DFT results

B2NAs (P-4m2, #115), under uniaxial strain of -0.8% in the [001] direction; PBEsol (remark: without LO-TO splitting); highest phonon wavenumber at q = 0 (without LO–TO splitting): 840 cm^-1
NaZnAsO4 (I-4); PBEsol; VRH shear modulus G: 16.14 GPa; VRH-averaged elastic modulus E: 43.67 GPa; elastic tensor component C11: 79.93 GPa; elastic tensor component C12: 38.35 GPa; elastic tensor component C13: 42.18 GPa
Ga3BN3As (P3m1); PBEsol; minimum optical phonon frequency ω_min at the Γ point (imaginary modes negative): 86.50 cm^-1
ordered SrSe0.5S0.5 (P4/mmm, #123); PBEsol; average lattice thermal conductivity at 300 K: 8.127 W m-1 K-1; lattice thermal conductivity perpendicular to the c axis at 300 K: 8.307 W m-1 K-1; κ_L,c(300 K): 7.769 W m-1 K-1; κ_l,avg (300 K, no isotope scattering): 8.294 W m-1 K-1
LiZr3 (Pmmn, #59); PBEsol (remark: doubtful); EPC constant λ: 1.023; electron mean free path (EMFP) at 300 K: 1.349 nm
SnPt2S2Te4 (C2/m); r2SCAN+D3(BJ); calculated bandgap: 0.00 eV
NaLi2Sb (Amm2, #38); r2SCAN; m_e*: 0.22 mₑ
Hg4MgS4Te (Imm2); PET-MAD-S 1.6 (machine-learned potential); minimum optical phonon frequency ω_min at the Γ point (imaginary modes negative): 17.25 cm^-1
Hf2SiN (P63/mmc, #194); r2SCAN; minimum optical phonon frequency ω_min at the Γ point (imaginary modes negative): 69.08 cm^-1
ZnTe (zinc telluride), uniaxial strain ∥ [111]: +1.6%, transverse dimensions constant; r2SCAN; mean NN distance: 2.658 Å; minimum distance from Te to its nearest neighbors: 2.658 Å; largest Te–ligand distance in the first coordination shell: 2.673 Å
Ti4Pt3NiGe4 (R3m); r2SCAN+rVV10; calculated bandgap: 0.92 eV
SnMo3Se2Te6 (P3m1, #156); TPSS; calculated bandgap: 0.00 eV
BaCa2ZnO4 (Cmmm, #65); rigid-ion Morse (force field); cell volume per atom: 13.8 Å3/atom
KIrSe2 (R3m, #160); r2SCAN; m_e*: 0.36 mₑ
Al2B3N5 (R3m), at 5 GPa; GW (G₀W₀@PBEsol); calculated direct band gap: 5.140 eV
AgAuIn2 (Amm2, #38); r2SCAN; cell volume per atom: 21.1 Å3/atom